| Formula | Symmetry | System | Theory | Remark | Result | expt. |
|---|---|---|---|---|---|---|
| P | No. 38 | neutral lattice vacancy (site 4 of 4), supercell of 24 atoms | HSE12 | doubtful | calculated largest energy gap near the Fermi level 0.826 eV | undoped P (black phosphorus, Cmce): band gap 0.3 eV (bulk) |
| rhombohedral LaAlO₃ | - | Ru replacing Al, 12.5% Ru substitution | M05 | doubtful | calculated largest energy gap near the Fermi level 3.098 eV | undoped LaAlO3 (perovskite, R-3c): band gap 5.6 eV |
| KAuHgS₂ | No. 2 | Cd replacing Au, 1 out of 6 | HSE06 | - | calculated largest energy gap near the Fermi level 1.513 eV; calculated HOMO-LUMO energy gap ΔE_HL 0.000 eV | - |
| Ga₄Al₄AsSb₇ | No. 1 | neutral Ga-on-Al antisite defect (site 4 of 4), supercell of 32 atoms | r²SCAN+D3(BJ) | - | calculated largest energy gap near the Fermi level 0.691 eV; calculated HOMO-LUMO energy gap ΔE_HL 0.691 eV | - |